According to HSE06@PBE, ZnTeO4 [#13] has a calculated min. direct gap of 2.539 eV.
According to HSE06@PBE, B2 NaF has a calculated min. direct gap of 8.142 eV. Experiment gives NaF (Fm-3m) a band gap of 11.5 eV.
At the HSEsol level, CdV2O6 [Fm-3m] shows a calculated min. direct gap of 0.897 eV.
At the optB88-vdW level, HfSSe [#164] shows a calculated min. direct gap of 1.079 eV.
According to HSE06@PBE, InGaS2 [#164] (lattice parameters set to InGaSe2 values) has a calculated min. direct gap of 1.188 eV.
According to r2SCAN+D3(BJ), P2O3 [#227] has a calculated min. direct gap of 4.611 eV.
At the LDA level, zinc-blende AlAs [#216] shows a calculated min. direct gap of 1.554 eV. As measured, it has a smallest direct gap of 3.0 eV (zincblende).
At the GW (G0W0 from PBE) level, Al4Se3S [#156] shows a calculated min. direct gap of 3.345 eV.